Computed values

## ScAlO3 (C2/m), (100) surface, 6.2 Å film
DFT-PBEsol results
electron affinity: 2.1 eV